With r²SCAN+rVV10, we obtain for the reaction SiMe2(C2H4CF3)(NMe2) → C7H15F3NSi* + H* (by C-H scission; SiMe2(C2H4CF3)(NMe2) = (dimethylamino)dimethyl(3,3,3-trifluoropropyl)silane) on clean Ru(0001) (A = 1.01 nm² per cell) (remark: not checked against measurements) a reaction energy to the adsorbed products relative to the separated reactants (annealed surface) of -2.45 eV.
Calculations on the elementary step CH<sub>3</sub>Cl* + * → CH<sub>3</sub>* + Cl* on Al<sub>3</sub>Ti(110) with Al termination with r²SCAN+rVV10//rev-vdW-DF2 (remark: not checked against measurements) yield a ΔE<sub>r</sub> (each adsorbed species calculated separately) of -1.50 eV.
Calculations on the reaction CH2CHCHC* → CHCHCHC* + H* on Mo(110) with RPBE//rev-vdW-DF2 (remark: not checked against measurements) yield a ΔE<sub>r</sub> (each adsorbed species calculated separately) of -0.60 eV.
Calculations on the reaction Si-Si + NH3 → Si-NH2 + H-Si of one molecule with one Si-Si bond in amorphous Si:H at 10 at.% H concentration (cell composition H<sub>12</sub>Si<sub>108</sub>) (reaction at one typical bond 2.36 Å long, with 4 Si around the attacked silicon and 4 Si around the outgoing one, whose remaining bonds lie 88°, 102° and 111° from the reacting bond) with PBE0-D3(BJ) on r²SCAN+rVV10 geometries (remark: the same calculation in r2SCAN+rVV10 missed its lab check on reaction energies; a learned potential made the glass; other bonds change too; some cells of the glass have a lower form; the search may have missed a lower form) yield an overall reaction energy from the free gas molecule and guest-free glass to the product (negative if downhill) of 2.16 eV.
Calculations on CNH<sub>2</sub>(a) → NH<sub>2</sub>(a) + C(a), HfN(100), Hf/N termination with r²SCAN+rVV10//rev-vdW-DF2 (remark: not checked against measurements; the program warned about an electronic state) yield a ΔE<sub>r</sub> (each adsorbed species calculated separately) of -1.12 eV.
Calculations on the reaction CH2CHCH* → CHCHCH* + H* on Si-terminated IrSi(011) (axes b < a < c) with rev-vdW-DF2 (remark: not checked against measurements) yield a ΔE<sub>r</sub> (each adsorbed species calculated separately) of 0.18 eV.
Calculations on the reaction CH3* + H* → CH4(g) (recombinative desorption) at two bonded surface atoms (Ga-CH3 and N-H) on biaxially strained GaN(10-10) (+3.0% in plane, otherwise clean) (A = 1.40 nm² per surface cell) with HSE06-D3(BJ)//r²SCAN+rVV10 (remark: not checked against measurements) yield a reaction energy with products at infinite separation of 1.68 eV, a reaction energy with products still adsorbed of 1.41 eV and a desorption energy E<sub>des</sub> (gaseous product) of 0.28 eV.
Calculations on the elementary step CH<sub>2</sub>CCHCCH* → CH<sub>2</sub>CCHCC* + H* at the Al/Ni-terminated (110) surface of NiAl with rev-vdW-DF2 (remark: not checked against measurements) yield a ΔE<sub>r</sub> (each adsorbed species calculated separately) of 0.18 eV.
With r²SCAN+rVV10, we obtain for the reaction Si-O + HCl → Si-Cl + H-O of one molecule with one Si-O bond in amorphous silicon oxycarbide with 9% C and no H (modelled as Si42C10O64) (lowest found in a search over such bonds) (remark: this method missed its lab check on reaction energies; the glass is a bond-switching model) an overall reaction energy from the free gas molecule and guest-free glass to the product (negative if downhill) of -1.05 eV.
With rev-vdW-DF2, we obtain for CCHNHC(a) → CCHNC(a) + H(a) on the Ni(111) facet (remark: not checked against measurements) a ΔE<sub>r</sub> (each adsorbed species calculated separately) of 0.07 eV.
Calculations on the reaction [C4H7O2]* + MoCl5 → Cl* + [C4H7O2]MoCl4* at a full inhibitor layer of butanoic acid (bound by nPrCOOH + OH* → C4H7O2* + H2O; 4.5 per nm²), less one molecule per cell, on a-Al<sub>2</sub>O<sub>3</sub> with a surface OH coverage of 7.2 per nm² (A = 1.11 nm² per cell) with optB88-vdW//r²SCAN+rVV10 (remark: not checked against measurements; one patch of a glass that a learned potential made; the reference layer relaxed to a lower form; the slab has a lower form) yield a ΔE<sub>r</sub> for forming the adsorbed products from the non-interacting reactants of -0.14 eV.
Calculations on the reaction BuSH → SBu* + H* (by S-H scission; BuSH = butanethiol) on a-InGaZnO<sub>4</sub> with a surface OH coverage of 6.9 per nm² (A = 1.16 nm² per cell) with r²SCAN+rVV10 (remark: not checked against measurements; one patch of a glass that a learned potential made; the slab has a lower form) yield a ΔE<sub>r</sub> for forming the adsorbed products from the non-interacting reactants of -1.76 eV.
With RPBE//rev-vdW-DF2, we obtain for the reaction Al(CH2CHCH2)(N(CH3)2)* → Al(CH2CHCH2)* + N(CH3)2* on Al/Rh-terminated RhAl(110) (remark: this method puts whole depositions too far uphill) a ΔE<sub>r</sub> (each adsorbed species calculated separately) of 0.55 eV.
Calculations on Ta(N(CH<sub>3</sub>)<sub>2</sub>)5* dissociation to Ta(N(CH<sub>3</sub>)<sub>2</sub>)4* + N(CH<sub>3</sub>)<sub>2</sub>* on the Si termination of TaSi<sub>2</sub>(10-12) with RPBE//rev-vdW-DF2 (remark: this method puts whole depositions too far uphill) yield a ΔE<sub>r</sub> (each adsorbed species calculated separately) of -1.02 eV.
With optB88-vdW//r²SCAN+rVV10, we obtain for the reaction MoCl5 → MoCl5* (between the inhibitors) at a full inhibitor layer of acetylacetone (enol) (bound by Hacac → C5H7O2* + ½ H2; 2.7 per nm²) on bare Co(0001) (1.47 nm² cell) (remark: not checked against measurements; other bonds change too; the inhibitors move aside, over an unknown barrier) a ΔE<sub>r</sub> for forming the adsorbed products from the non-interacting reactants of -1.48 eV.
Calculations on the reaction TiI4* → TiI3* + I* on Si/Ti-terminated C54-TiSi2(131) (axes a < b < c) with rev-vdW-DF2 (remark: this method puts whole depositions too far uphill) yield a ΔE<sub>r</sub> (each adsorbed species calculated separately) of -0.58 eV.
Calculations on the reaction C2H4(g) → C2H4* (addition to dangling bonds; one C atom bonds to the bare site) at a bare Si atom at a step's edge on otherwise H-covered 4H-SiC(000-1) with bilayer steps (a neighbouring Si bears H, 2.62 nm² cell) with ωB97M-V//r²SCAN+rVV10 (remark: not checked against measurements) yield an E<sub>rxn</sub> (product vs. separated reactants) of -1.03 eV.
With RPBE//rev-vdW-DF2, we obtain for the surface reaction CH<sub>2</sub>CH* → C<sub>2</sub>H<sub>2</sub>* + H* on the Al-terminated γ-TiAl(110) surface (remark: not checked against measurements) a ΔE<sub>r</sub> (each adsorbed species calculated separately) of -0.41 eV.
Calculations on the reaction MoOF4 → MoOF3* + F* on native oxide of Co metal (wurtzite CoO(0001) model, 5.7 bridging OH groups per nm²) (A = 1.40 nm² per cell) with HSE06-D3(BJ)//r²SCAN+rVV10 (remark: not checked against measurements; other bonds change too) yield a ΔE<sub>r</sub> for forming the adsorbed products from the non-interacting reactants of -2.48 eV.
With ωB97M-V//r²SCAN+rVV10, we obtain for the reaction NH2* + FC6H4NH2 → C6H5FN* + NH3 on amorphous Si<sub>3</sub>N<sub>4</sub> surface with 4.3 NH<sub>2</sub> nm⁻² and 4.3 NH nm⁻² (A = 1.16 nm² per cell) (remark: not checked against measurements; its edge-sharing tetrahedra may be unusually reactive; one patch of a glass that a learned potential made; the slab has a lower form) a ΔE<sub>r</sub> for forming the adsorbed products from the non-interacting reactants of -0.82 eV, a reaction energy from the separated reactants to the separated products of -0.32 eV and a desorption energy E<sub>des</sub> of the gas-phase product of 0.51 eV.
Calculations on the reaction SiBrI* → SiI* + Br* on Si-terminated Mo3Si(110) with optB88-vdW//rev-vdW-DF2 (remark: not checked against measurements) yield a ΔE<sub>r</sub> (each adsorbed species calculated separately) of 0.03 eV.
With r²SCAN+rVV10, we obtain for the reaction O-H* + O-Mo(NtBu)2(NMe2)* → (O)2Mo(NtBu)2* + HNMe2 (later ligand exchange; following O-H* + Mo(NtBu)2(NMe2)2 → O-Mo(NtBu)2(NMe2)* + HNMe2; the grafted Mo is bonded to one O of the surface) on amorphous SiO2 with 4.1 OH per nm² (1.45 nm² cell) (remark: not checked against measurements; may be largely strain; one patch of a glass that a learned potential made) a reaction energy with products at infinite separation of 0.73 eV, a reaction energy with products still adsorbed of 0.02 eV and a desorption energy E<sub>des</sub> (gaseous product) of 0.70 eV.
Calculations on the reaction N(CH3)2* → CH3NCH2* + H* on N/Ti-terminated TiN(100) with rev-vdW-DF2 (remark: not checked against measurements) yield a ΔE<sub>r</sub> (each adsorbed species calculated separately) of 1.05 eV.
With r²SCAN+rVV10//rev-vdW-DF2, we obtain for the carbon-depositing step CHC* → CH* + C* on aluminum-terminated RuAl(100) (remark: not checked against measurements) a ΔE<sub>r</sub> (each adsorbed species calculated separately) of 0.99 eV.
With r²SCAN+rVV10, we obtain for the reaction Ru(tmm)(CO)3 → Ru(tmm)(CO)2* + CO* (Ru(tmm)(CO)3 = tricarbonyl(trimethylenemethane)ruthenium) at a full inhibitor layer of benzenethiol (bound by PhSH → C6H5S* + ½ H2; 5.4 per nm²), less one molecule per cell, on clean Cu(111) (A = 1.48 nm² per cell) (remark: not checked against measurements; the inhibitors move aside, over an unknown barrier) a ΔE<sub>r</sub> for forming the adsorbed products from the non-interacting reactants of 2.74 eV.
With optB88-vdW//rev-vdW-DF2, we obtain for the reaction CNH* → NH* + C* on Si-terminated hexagonal MoSi2(10-11) (remark: not checked against measurements) a ΔE<sub>r</sub> (each adsorbed species calculated separately) of -0.61 eV.
With optB88-vdW//rev-vdW-DF2, we obtain for the reaction Al(CH3)2(Cp)* → Al(CH3)2* + (Cp)* on Al-terminated θ-CuAl2(001) (remark: this method puts whole depositions too far uphill) a ΔE<sub>r</sub> (each adsorbed species calculated separately) of -0.25 eV.
Calculations on bond scission in Ta(NH)Br* to give TaBr* and NH* on the N-terminated ε-TaN(10-11) slab with RPBE//rev-vdW-DF2 (remark: this method puts whole depositions too far uphill) yield a ΔE<sub>r</sub> (each adsorbed species calculated separately) of 0.37 eV.
Calculations on AlH(CH<sub>3</sub>)<sub>2</sub>* dissociation to AlH(CH<sub>3</sub>)* and CH<sub>3</sub>* on Al–Sc-terminated Al<sub>3</sub>Sc(111) with an adlayer of 16.4 Al atoms nm⁻² (in-plane cell area 1.16 nm²) with RPBE//rev-vdW-DF2 (remark: this method puts whole depositions too far uphill; the surface itself rearranges; the layer rearranges into a lower form than its reference; an adsorbed state may be short-lived) yield a ΔE<sub>r</sub> (each adsorbed species calculated separately) of 0.02 eV.
With r²SCAN+rVV10, we obtain for the etch step (*Si)SiCl3 → *SiCl + SiCl2(g) (SiCl2 leaving) on Si(111):H with one H per top Si (surface area of 1.15 nm² per cell) (remark: this method missed its lab check on desorption) an overall reaction energy to the desorbed products of 2.00 eV and a desorption energy of the product molecule of 0.28 eV.
With rev-vdW-DF2, we obtain for the CoSi<sub>2</sub>(110) surface reaction SiClN(C(CH<sub>3</sub>)(NCH(CH<sub>3</sub>)<sub>2</sub>))(CH(CH<sub>3</sub>)<sub>2</sub>) → iPr-amd + SiCl (Co/Si termination, all species adsorbed) (iPr-amd: N,N'-diisopropylacetamidinate) (remark: not checked against measurements) a ΔE<sub>r</sub> (each adsorbed species calculated separately) of -0.65 eV.
With optB88-vdW//rev-vdW-DF2, we obtain for the elementary step AlFI<sub>2</sub>* + * → AlFI* + I* on Al<sub>3</sub>Ta(110) with Al termination (remark: this method puts whole depositions too far uphill) a ΔE<sub>r</sub> (each adsorbed species calculated separately) of 0.47 eV.